Simulation summary

Σ65 (11 3 0)[001] symmetric tilt grain boundary in bcc W; PBEsol + Landauer transport (remark: the same calculation in r2SCAN missed its lab check); specific resistance 0.874 fΩ m²; mean electron reflection probability 45.4 %; Landauer conductance per area 0.5202 ×10¹⁵ S/m²
1T-tantalum carbosulfide (P-3m1), crystal structure from r2SCAN; r2SCAN+SOC (remark: without dispersion, so weakly bound layers or chains may lie too far apart); mean Fermi velocity 6.57 ×10⁵ m/s
bare Cu(111), reaction HfCp2Cl2 → Hf(C5H5)2Cl* + Cl* (HfCp2Cl2 = dichlorobis(cyclopentadienyl)hafnium) at a full inhibitor layer of butanethiol (bound by BuSH → C4H9S* + ½ H2; 6.1 per nm²), less one molecule per cell,, 1.48 nm² cell; r2SCAN+rVV10 (remark: a surface atom is drawn up, over an unknown barrier; an unconfirmed saddle; its electronic state is in doubt; the inhibitors move aside, over an unknown barrier); reacting Hf-Cl distance at the transition state 3.67 Å; reacting Cl-Cu distance at the transition state 2.29 Å
amorphous In-Ga-Zn-O (In:Ga:Zn = 2:1:2), O atom (bonded to 1 Ga and 2 Zn; 3.26 Å from the defect) at an O vacancy (charge +2; the missing O was bonded to 1 In, 1 Ga and 1 Zn; nearest metals Zn at 2.3 Å, Ga at 2.7 Å, In at 3.0 Å, In at 3.1 Å and Ga at 3.4 Å); LAK on r2SCAN geometries (remark: such values missed their lab check; a learned potential made the glass); quadrupole coupling C_Q of ¹⁷O 3.89 MHz
4H-SiC (P63mc), Ni on Si's site, 4H polytype, charge -1, spin 3/2, on the hexagonal site of Si, about C3v symmetry, nucleus: Si with 4 C at 1.88 to 1.89 Å, 6.17 Å from the atom with the most spin, mean of 3 alike; hybrid DFT (HSE06) (remark: the isotropic part lacks core polarization); isotropic ²⁹Si hyperfine coupling a -1.36 MHz; axial ²⁹Si hyperfine coupling b (A∥ = a + 2b) -0.12 MHz
gaseous CH3CF2, name: 1,1-difluoroethyl radical; ωB97M-V without VV10//ωB97X-D3(BJ); dipole moment 2.03 D
loss of one H atom from adsorbed HN(CH3)2 to the Al/Ni-terminated NiAl(110) surface, leaving N(CH3)2* and H*; r2SCAN+rVV10//rev-vdW-DF2 (remark: not checked against measurements); reaction energy (each species adsorbed separately) 0.36 eV
α-quartz silicon(IV) oxide (P3221), nitrogen interstitial, total spin moment of 0 μB in the -1 charge state and 1 μB in the -2 charge state, with a metastable structure in the -1 charge state; DFT (r2SCAN) (remark: one charge is never the lowest (negative U); this method missed its lab check); transition level above valence band (-1/-2) 5.26 eV; transition level below conduction band (-1/-2) 1.35 eV